Calculated properties

formula, symmetry, case, method, remark, result, lab value
ThIr3B2, P6/mmm, "iridium-site ruthenium (Ru_Ir), 1 of 18 replaced", r2SCAN, -, substitution energy 0.2 eV, -
InGa5Te5Se, Cm, "sheet, 1 layer", HSE06@PBE, doubtful, EA 3.6 eV, -
PbSn2SSe2 (10-10) surface, P-3m1, 14.5 Å thick film, PBEsol, -, theoretical Eg^dir 0.248 eV, -
PtInAl, I-4m2, "platinum-site silver (Ag_Pt), 25% Ag-doped, under +3.6% (001) epitaxial strain", PBEsol, -, N(E) within ~0.4 eV of EF 0.372 states/eV per atom, -
HfZrS4, C2/m, -, PET-OMat-S+D3(BJ) (machine-learned potential), -, volume per atom 22 Å^3/atom, -
NbW2MoSe8, P3m1, "Sb substituting for W (site 2 of 2), 1 in 8", PBEsol, doubtful, N(E) within ~0.4 eV of EF 0.295 states/eV per atom, -
HfTa4C5, C2/m, -, PBEsol, -, minimum distance between any two atoms 2.214 Å, -
In4Ga3AlN8, Cm, "neutral indium vacancy (V_In) (site 1 of 4), 32-atom supercell", LDA, -, net magnetic moment of the simulation cell (spin only) 2.961 μ_B; maximum local spin moment 0.724 μ_B, -
Bi3SbSeTe5, Cm, "two-dimensional crystal, number of layers: 3", PBE+D3(BJ), doubtful, VBM depth below vacuum 4.6 eV, -
ZrSnS4, P2/m, "two-dimensional crystal, number of layers: 2", HSE06, -, theoretical band gap 1.0 eV, -
Sr3ZrTi2O9, P-3m1, "neutral zirconium-on-titanium antisite defect (Zr_Ti), 30-atom cell, chemical potentials of the pure elements", MACE-MPA-0 (machine-learned potential), -, formation enthalpy 0.0 eV, -
orthorhombic tritantalum pentanitride (010) surface, -, 10.2 Å thick film, PET-OMAD-S+D3(BJ) (machine-learned potential), -, surface energy 2.2 J/m², -
1T-stannic sulfide, -, "two-dimensional crystal, number of layers: 2", LDA, "doubtful: differences from other cells or methods may come from unequal k-meshes, smearings or other settings", hole eff. mass (directional harmonic avg.) 0.415 mₑ, -
HgZn4Se4Te, Imm2, "(100) surface, 8.4 Å film", AM05, doubtful: it includes the strain energy of another functional's geometry, surface energy 0.3 J/m², -
alpha-lithium aluminium oxide (11-20) surface, -, 4.2 Å thick film, PBE, -, VBM depth below vacuum 5.3 eV, -
fluorite-type barium difluoride, -, "barium-site potassium (K_Ba), 1 of 8 replaced", PET-OMat-S (machine-learned potential), -, substitution energy 6.2 eV, -
nickel(II) aluminate, Fddd, "neutral nickel vacancy (V_Ni), 28-atom supercell", PBE, -, N(E) within ~0.4 eV of EF 0.278 states/eV per atom; spin polarization ratio near the Fermi energy -79.15 %; net magnetic moment of the simulation cell (spin only) 7.986 μ_B; maximum local spin moment 1.845 μ_B, -
Sr2ZrTiO6 (100) surface, I4/m, 5.6 Å thick film, rigid-ion Morse (force field), -, surface energy 1.5 J/m², -
chalcopyrite BeSiAs2 (110) surface, -, 15.1 Å thick film, r2SCAN, -, VBM depth below vacuum 5.4 eV, -
MnZn (110) surface, Pm-3m, 8.3 Å thick film, PBEsol, -, WF 4.8 eV, -
Fe3Ni2 (100) surface, C2/m, 11.3 Å thick film, PBEsol, "doubtful: the cells may differ in a second way, such as a distortion that only some of them made, so their differences needn't come from the stated change", N(E) within ~0.2 eV of EF 1.010 states/eV per atom; spin polarization ratio near the Fermi energy -40.88 %; maximum local spin moment 2.587 μ_B, -
ScGaYAlN4, Pm, -, r2SCAN+D3(BJ), -, electron effective mass 0.32 mₑ, -
LiAg (10-10) surface, P63/mmc, 7.6 Å thick film, PBEsol, -, WF 3.4 eV, -
WMoSi4, C2/m, -, PBE, -, lowest q = 0 optical phonon frequency ν_opt (minus sign if imaginary) 154.9 1/cm, -
AuLiGa, F-43m, "lithium-site copper (Cu_Li), 25% Cu doping", WC, -, N(E) within ~0.4 eV of EF 0.408 states/eV per atom, -
Al2AsSb, R3m, "(11-20) surface, 6.3 Å film", PBE, -, EA 4.9 eV, -
Mg6ZnCdS8, P-1, -, r2SCAN, doubtful, hole eff. mass (directional harmonic avg.) 0.723 mₑ, -
GaAlN2 (11-20) surface, P3m1, 9.5 Å thick film, r2SCAN, -, EA 3.2 eV, -
CaIn2Si2, P4mm, "Pb substituting for In (site 1 of 2), 25% Pb", PW91, -, N(E) within ~0.4 eV of EF 0.212 states/eV per atom, -
zinc telluride, Imm2, biaxially strained by -3% in the (110) plane, PBE0@PBE, -, theoretical largest gap near EF 2.648 eV; theoretical HOMO-LUMO gap 2.648 eV, "unstrained ZnTe (cubic, F-43m): band gap 2.26 eV (300 K)"
Mo3InSe3, P63/m, "Ga substituting for In, 1 in 4", r2SCAN, doubtful: it includes the strain energy of another functional's geometry, substitution energy 0.6 eV, -
MgCu2, Fd-3m, "Pt substituting for Cu, 1 in 16", PBE, -, substitution energy -1.2 eV, -